First-principles data

RPBE//rev-vdW-DF2 gives the reaction SiClF* → SiF* + Cl* on Si-terminated tetragonal MoSi2(112) (remark: not checked against measurements; the surface itself rearranges) a reaction energy (each species adsorbed separately) of -0.26 eV.
r²SCAN-D4/SMD//B3LYP-D4 predicts that the reaction of HCl with Hf(OH)3–OHf(OH)3 (model compound for HfO2) that cleaves the Hf–O linkage in aqueous solution (3 more waters included explicitly, 1 mol dm⁻³ etchant with its components already associated, metal first takes up the new ligand) (remark: this method missed its lab check; includes the metal's uptake of water; the metal may hold too few waters; forms with a further bridge, which can be much lower, were left out) has a Gibbs energy of the reactant complex relative to the separated reactants (25 °C) of -104.1 kJ/mol, a Gibbs energy of the first transition state relative to the separated reactants (Hf-Cl forms, 25 °C) of -87.2 kJ/mol, a Gibbs energy of the intermediate relative to the separated reactants (with the bond whole and a new group other than water on the metal, 25 °C) of -126.8 kJ/mol, a Gibbs energy of the second transition state relative to the separated reactants (Hf-O breaks, 25 °C) of -77.1 kJ/mol and a Gibbs energy of the product complex relative to the separated reactants (25 °C) of -86.2 kJ/mol.
r²SCAN + a Boltzmann size-effect model gives AuIn2 (Fm-3m) ((001) top surface, current along [110], single crystal with fully diffuse surfaces) (remark: not checked against measurements; its bulk resistivity comes from a calculation that missed its lab check) a thin-film resistivity at 295 K (5 nm thick) of 17.4 μΩ cm, a thin-film resistivity at 295 K (10 nm thick) of 13.0 μΩ cm and a thin-film resistivity at 295 K (20 nm thick) of 10.4 μΩ cm.
optB88-vdW//rev-vdW-DF2 gives the reaction Al(CH3)3Cl* → Al(CH3)2Cl* + CH3* on Al/Ir-terminated IrAl(110) (remark: this method puts whole depositions too far uphill) a reaction energy (each species adsorbed separately) of -1.01 eV.
CCSD(T)//ωB97X-D3(BJ) predicts that dissociative electron capture by gaseous MgCl(NH2) to give Mg(NH2)⁻ and atomic chlorine (remark: not checked against measurements) has a thermochemical threshold energy at 0 K of 3.77 eV.
optB88-vdW//rev-vdW-DF2 predicts that Si2H6* → 2 SiH3* on Br-precovered Mo(110) (3.6 Br/nm²) (1.12 nm² surface supercell) (remark: not checked against measurements; it may split as it lands; an adsorbed state may be short-lived) has a reaction energy (each species adsorbed separately) of -1.91 eV.
rev-vdW-DF2 gives the reaction CCN* → CN* + C* on Si-terminated C54-TiSi2(111) (remark: this method missed its lab check; the surface itself rearranges) an activation barrier from the adsorbed reactant of 0.96 eV.
HSE06 gives wurtzite Al0.67Sc0.33N doped with Mg on 6.25% of cation sites and charge-compensated by vacancies on 2.08% of the N sites (zero external stress, random alloy modelled by one Al29Sc16Mg3N47 SQS) (remark: the same calculation in r2SCAN+rVV10 missed its lab check) an electromechanical coupling kt² of 25.2 %.
HSE06-D3//r²SCAN+rVV10 predicts that SiH2(NHtBu)2 adsorbed on amorphous Al2O3 with 7.2 OH per nm² (coverage 0.45 per nm², intact) (remark: not checked against measurements; one small patch, and a learned potential made the glass; the surface is metastable, as it has a lower form) has an adsorption energy (negative if bound) of -1.32 eV.
optB88-vdW//rev-vdW-DF2 gives the reaction Ni(dmap)* → Ni(CH3N(CH3)CH2C(CH3)O)* + H* on Ni/Si-terminated NiSi(111) (dmap: 1-dimethylamino-2-propoxide) (remark: the same calculation in rev-vdW-DF2 missed its lab check; the barrier may be too low, as DFT didn't follow the whole path) an activation barrier from the adsorbed reactant of 1.85 eV.
r²SCAN-D4//ωB97X-D3(BJ) gives the gas-phase dissociative electron attachment e⁻ + AsH2(NHMe) → AsH(NHMe)⁻ + H (remark: not checked against measurements) a thermochemical threshold energy at 0 K of 2.02 eV.
rev-vdW-DF2 on r²SCAN+rVV10 geometries predicts that Na adatom on freestanding pristine 1H-MoS2 monolayer, biaxially stretched by 6% (remark: the same calculation in r2SCAN+rVV10 missed its lab check) has a binding energy (at its deepest site, against the free atom, positive if bound) of 2.03 eV and an energy relative to the free atom (at the transition state for passing through) of 2.35 eV.